Calculated properties

crystal	symmetry	system	functional	result	experiment
CaCdZnSb2	P3m1, no. 156	under biaxial strain of +2% in the (0001) plane	DFT (PBEsol)	strain normal to the (0001) plane -1.598 %	-
NaI	Fm-3m	-1.2% biaxial strain in the (001) plane	GW (G0W0@LDA)	calculated band gap 5.70 eV	unstrained NaI (Fm-3m): band gap 5.8 eV
SnCdSSe	-	isolated sheet, -0.8% in-plane biaxial strain	PET-OMat-S (machine-learned potential)	lowest optical phonon at the zone centre (negative if imaginary) 63.87 cm⁻¹	-
PbCdTe2	P3m1	at 1.5 GPa	PET-OMAD-S+D3(BJ) (machine-learned potential)	volume 36.6 Å³/atom	-